Calculated properties

Q: What does PET-OMat-S (machine-learned potential) give for NbW2Au3 intermetallic (#123)?
A: The shear modulus (Hill average) is 62.52 GPa, the Young's modulus (Hill average) is 170.3 GPa, the elastic constant C11 is 285.3 GPa, the elastic constant C12 is 137.3 GPa, the elastic constant C13 is 187.1 GPa and the elastic constant C33 is 255.9 GPa.

Q: What does MACE-MPA-0 (machine-learned potential) give for Sc2PbTiO6 (scandium lead titanium oxide) (#146)?
A: The shear modulus (Hill average) is 54.44 GPa, the Young's modulus (Hill average) is 144.4 GPa, the elastic constant C11 is 234.0 GPa, the elastic constant C12 is 116.6 GPa, the elastic constant C13 is 85.61 GPa and the elastic constant C33 is 212.9 GPa.

Q: What does EAM (force field) give for Ti2PtNiAl2 (P-6m2)?
A: The shear modulus (Hill average) is 21.32 GPa, the Young's modulus (Hill average) is 59.72 GPa, the elastic constant C11 is 135.0 GPa, the elastic constant C12 is 93.47 GPa, the elastic constant C13 is 61.69 GPa and the elastic constant C33 is 203.5 GPa.

Q: What does MACE-MPA-0 (machine-learned potential) give for Ag2P2O7 (#12)?
A: The shear modulus (Hill average) is 22.51 GPa, the Young's modulus (Hill average) is 57.69 GPa, the Poisson's ratio (Hill average) is 0.281, the longitudinal speed of sound in a polycrystal is 4.159 km/s, the transverse speed of sound in a polycrystal is 2.294 km/s and the elastic Debye temperature is 317.7 K.

Task: estimate the MACE-MPA-0 (machine-learned potential) result for Mg4ZnS4Se (#160).
Answer: shear modulus (Hill average) 20.52 GPa, Young's modulus (Hill average) 54.84 GPa, elastic constant C11 89.85 GPa, elastic constant C12 43.09 GPa, elastic constant C13 35.64 GPa and elastic constant C33 93.93 GPa

Q: What does MACE-MPA-0 (machine-learned potential) give for Lu3Ni2Au intermetallic (#123)?
A: The shear modulus (Hill average) is 35.31 GPa, the Young's modulus (Hill average) is 93.22 GPa, the elastic constant C11 is 153.6 GPa, the elastic constant C12 is 49.77 GPa, the elastic constant C13 is 61.96 GPa and the elastic constant C33 is 124.2 GPa.

Q: What does PET-OMat-S (machine-learned potential) give for Ni2PdSn (P63/mmc)?
A: The shear modulus (Hill average) is 23.70 GPa, the Young's modulus (Hill average) is 67.39 GPa, the elastic constant C11 is 188.3 GPa, the elastic constant C12 is 169.6 GPa, the elastic constant C13 is 83.56 GPa and the elastic constant C33 is 242.3 GPa.

Task: estimate the PET-OMat-S (machine-learned potential) result for Rb2Au6SiGe (#160).
Answer: shear modulus (Hill average) 11.54 GPa, Young's modulus (Hill average) 32.35 GPa, elastic constant C11 97.81 GPa, elastic constant C12 60.50 GPa, elastic constant C13 37.79 GPa and elastic constant C33 57.52 GPa

Q: What does MACE-MPA-0 (machine-learned potential) give for Na2HgSiS4 (#121)?
A: The shear modulus (Hill average) is 8.45 GPa, the Young's modulus (Hill average) is 23.51 GPa, the elastic constant C11 is 46.16 GPa, the elastic constant C12 is 37.17 GPa, the elastic constant C13 is 26.56 GPa and the elastic constant C33 is 52.05 GPa.

Q: What does PET-OMat-S+D3(BJ) (machine-learned potential) give for HfSnSSe3 (#8)?
A: The shear modulus (Hill average) is 19.64 GPa, the Young's modulus (Hill average) is 49.14 GPa and the Poisson's ratio (Hill average) is 0.251.

Task: estimate the PET-OMat-S+D3(BJ) (machine-learned potential) result for Ga2Te2BrI (#8).
Answer: shear modulus (Hill average) 8.54 GPa, Young's modulus (Hill average) 21.40 GPa and Poisson's ratio (Hill average) 0.254

Task: estimate the PET-OMat-S (machine-learned potential) result for PtPd2Cu intermetallic (#65).
Answer: shear modulus (Hill average) 60.28 GPa, Young's modulus (Hill average) 163.1 GPa, Poisson's ratio (Hill average) 0.352, longitudinal speed of sound in a polycrystal 4.438 km/s, transverse speed of sound in a polycrystal 2.119 km/s and elastic Debye temperature 290.4 K

Task: estimate the SevenNet-l3i5 (machine-learned potential) result for Ba2Bi2O2Se3 (#12).
Answer: shear modulus (Hill average) 15.84 GPa, Young's modulus (Hill average) 40.13 GPa, highest zone-centre vibration of the computed cell 513.8 cm⁻¹, Poisson's ratio (Hill average) 0.267, longitudinal speed of sound in a polycrystal 2.778 km/s and transverse speed of sound in a polycrystal 1.567 km/s

Task: estimate the EAM (force field) result for Pd7Cu (Fm-3m).
Answer: shear modulus (Hill average) 50.76 GPa, Young's modulus (Hill average) 139.7 GPa, elastic constant C11 226.4 GPa, elastic constant C12 169.5 GPa, elastic constant C44 74.75 GPa and Poisson's ratio (Hill average) 0.376

Q: What does SevenNet-0 (machine-learned potential) give for GdY5Ag4Al2 intermetallic (#139)?
A: The shear modulus (Hill average) is 15.34 GPa, the Young's modulus (Hill average) is 42.58 GPa, the highest zone-centre vibration of the computed cell is 209.4 cm⁻¹, the energy of mixing from Y3Ag2Al and Gd3Ag2Al in the P4/mmm structure is 2.662 meV/atom, the Poisson's ratio (Hill average) is 0.388 and the longitudinal speed of sound in a polycrystal is 3.682 km/s.

Q: What does PET-OMat-S (machine-learned potential) give for Cs2SnCd2Te4 (cesium tin cadmium telluride) (#12)?
A: The shear modulus (Hill average) is 9.67 GPa, the Young's modulus (Hill average) is 24.50 GPa, the Poisson's ratio (Hill average) is 0.266, the longitudinal speed of sound in a polycrystal is 2.425 km/s, the transverse speed of sound in a polycrystal is 1.368 km/s and the elastic Debye temperature is 132.5 K.